polar orthorhombic HfO2 (S.G. 29, Pca21), 4.69% O site vacancies, uncompensated, stress-free, Hf32O61 cell, uniform polarization reversal with oxygen crossing the cation planes, through Pbcm by DFT (LDA) (remark: not checked against measurements) -> switching barrier 118.1 meV per formula unit, energy of the reversed state relative to the start, with the dopants left in place 0.2 meV per formula unit, spontaneous polarization (half the charge switched along c) 65.1 μC/cm²
o-Hf0.5Zr0.5O2 (Pca2₁, polar), (111) film at -3% biaxial strain, one quasi-random Hf16Zr16O64 cell, uniform polarization reversal with the polar and spacer layers swapping roles by DFT-PBEsol (remark: not checked against measurements) -> switching barrier 29.6 meV per formula unit, spontaneous polarization (half the charge switched along c) 59.7 μC/cm²
w-AlN:Ga with Ga at 8.33% of cation sites, stress-free, one quasi-random Al44Ga4N48 cell, uniform polarization reversal through the layered hexagonal structure by DFT (LDA) (remark: not checked against measurements) -> switching barrier 225.1 meV per formula unit, energy of the reversed state relative to the start, with the dopants left in place 0.0 meV per formula unit
anion-doped polar o-HfO2 with 3.12% of the anion sites occupied by N and 1.56% of the O sites vacant as charge compensation, stress-free, Hf32O61N2 cell, uniform polarization reversal through the tetragonal structure by DFT-PBEsol (remark: not checked against measurements) -> switching barrier 66.8 meV per formula unit, energy of the reversed state relative to the start, with the dopants left in place 13.5 meV per formula unit, spontaneous polarization (half the charge switched along c) 50.5 μC/cm²
polar Pca2₁ phase of HfO2 with 6.25 cat.% Lu and compensating vacancies on 1.56% of O sites, stress-free, one quasi-random Hf30Lu2O63 cell, uniform polarization reversal with oxygen crossing the cation planes, through Pbcm by r2SCAN+rVV10 (remark: not checked against measurements) -> switching barrier 168.5 meV per formula unit, energy of the reversed state relative to the start, with the dopants left in place 2.5 meV per formula unit, spontaneous polarization (half the charge switched along c) 67.3 μC/cm²
polar orthorhombic (Pca21) ZrO2 with Y on 6.25% of the cation sites, Ti on 3.12% of the cation sites and compensating vacancies on 1.56% of the O sites, stress-free, one quasi-random Zr29Y2TiO63 cell, uniform polarization reversal through the tetragonal structure by r2SCAN+rVV10 (remark: not checked against measurements) -> switching barrier 21.0 meV per formula unit, energy of the reversed state relative to the start, with the dopants left in place 0.0 meV per formula unit, spontaneous polarization (half the charge switched along c) 48.0 μC/cm²
polar Pca2₁ phase of ZrO2 with 6.25 cat.% Sc and compensating vacancies on 1.56% of O sites, (111) film at -2% biaxial strain, one quasi-random Zr30Sc2O63 cell, lowest unconstrained path found for polarization reversal in 32 formula units by HSE06 on r2SCAN+rVV10 geometries (remark: not checked against measurements; its saddle is one of uniform reversal) -> switching barrier 15.8 meV per formula unit
Hf0.5Zr0.5O2 (polar orthorhombic, Pca2_1) co-doped with Gd on 12.5% and Si on 6.25% of cation sites, with charge-compensating vacancies on 3.12% of the O sublattice, stress-free, one quasi-random Hf13Zr13Gd4Si2O62 cell, uniform polarization reversal with oxygen crossing the cation planes, through Pbcm by DFT-r2SCAN (remark: not checked against measurements; a more distorted form of the stress-free polar phase is lower) -> switching barrier 178.1 meV per formula unit, energy of the reversed state relative to the start, with the dopants left in place 27.2 meV per formula unit, spontaneous polarization (half the charge switched along c) 72.7 μC/cm²
wurtzite GaN with Gd on 8.33% of the cation sites, (0001) film at +1% biaxial strain, one quasi-random Ga44Gd4N48 cell, uniform polarization reversal through the layered hexagonal structure by DFT-r2SCAN (remark: not checked against measurements) -> switching barrier 463.3 meV per formula unit, energy of the reversed state relative to the start, with the dopants left in place 0.5 meV per formula unit
polar Pca2₁ phase of ZrO2 with 3.12 cat.% Ba and compensating vacancies on 1.56% of O sites, (001) film at -2% biaxial strain, one quasi-random Zr31BaO63 cell, lowest unconstrained path found for polarization reversal in 32 formula units by DFT-r2SCAN (remark: not checked against measurements; the path passes a structure below both polar states) -> switching barrier 26.2 meV per formula unit
polar orthorhombic (Pca21) Hf0.5Zr0.5O2 with Ca on 6.25% of the cation sites and W on 6.25% of the cation sites, stress-free, one quasi-random Hf14Zr14Ca2W2O64 cell, uniform polarization reversal with oxygen crossing the cation planes, through Pbcm by DFT-PBEsol (remark: not checked against measurements) -> switching barrier 137.5 meV per formula unit, energy of the reversed state relative to the start, with the dopants left in place 1.0 meV per formula unit, spontaneous polarization (half the charge switched along c) 67.5 μC/cm²
w-Al0.75Sc0.25N:Ga with Ga at 8.33% of cation sites, (0001) film at -3% biaxial strain, one quasi-random Al32Sc12Ga4N48 cell, uniform polarization reversal through the layered hexagonal structure by DFT-PBEsol (remark: not checked against measurements) -> switching barrier 509.6 meV per formula unit, energy of the reversed state relative to the start, with the dopants left in place 4.6 meV per formula unit
polar Pca2₁ phase of Hf0.5Zr0.5O2 with 3.12 cat.% Mg and compensating vacancies on 1.56% of O sites, (111) film at -2% biaxial strain, one quasi-random Zr16Hf15MgO63 cell, uniform polarization reversal with the polar and spacer layers swapping roles by DFT (LDA) (remark: not checked against measurements) -> switching barrier 47.4 meV per formula unit, energy of the reversed state relative to the start, with the dopants left in place 28.4 meV per formula unit, spontaneous polarization (half the charge switched along c) 55.3 μC/cm²
polar orthorhombic (Pca21) ZrO2 with Y on 12.5% of the cation sites and Nb on 12.5% of the cation sites, stress-free, one quasi-random Zr24Y4Nb4O64 cell, uniform polarization reversal with the polar and spacer layers swapping roles by DFT (LDA) (remark: not checked against measurements) -> switching barrier 26.4 meV per formula unit, energy of the reversed state relative to the start, with the dopants left in place -4.7 meV per formula unit, spontaneous polarization (half the charge switched along c) 55.6 μC/cm²
polar Pca2₁ phase of HfO2 with 6.25 cat.% Sr and compensating vacancies on 3.12% of O sites, stress-free, one quasi-random Hf30Sr2O62 cell, uniform polarization reversal with the polar and spacer layers swapping roles by HSE06 on r2SCAN+rVV10 geometries (remark: not checked against measurements; the band's highest image may be no saddle) -> switching barrier 60.5 meV per formula unit
polar orthorhombic (Pca21) HfO2 with Ti on 6.25% of the cation sites, (111) film at +2% biaxial strain, one quasi-random Hf30Ti2O64 cell, uniform polarization reversal with oxygen crossing the cation planes, through Pbcm by DFT-r2SCAN (remark: not checked against measurements) -> switching barrier 190.6 meV per formula unit, energy of the reversed state relative to the start, with the dopants left in place 5.3 meV per formula unit, spontaneous polarization (half the charge switched along c) 76.4 μC/cm²